First-principles data

- 4H-SiC, complex formed by Mg substituting for Si and the C self-interstitial, 4H polytype, charge +1, spin 1/2, on the quasi-cubic site of Si, about Cs symmetry, nucleus: Si with 4 C at 1.88 to 1.91 Å, 2.39 Å from the atom with the most spin: PBEsol on HSE06 geometries (remark: the isotropic part lacks core polarization) ²⁹Si Fermi contact term -54.5 MHz, ²⁹Si anisotropic hyperfine parameter b (with A∥ = a + 2b) -3.78 MHz
- Si-I, substitutional S, charge +1, spin 1/2, about Td symmetry, nucleus: Si with 4 Si at 2.36 to 2.37 Å, 5.87 Å from the atom with the most spin, mean of 12 alike: DFT-HSE06 (remark: the isotropic part lacks core polarization) ²⁹Si Fermi contact term -12.4 MHz, ²⁹Si anisotropic hyperfine parameter b (with A∥ = a + 2b) -0.40 MHz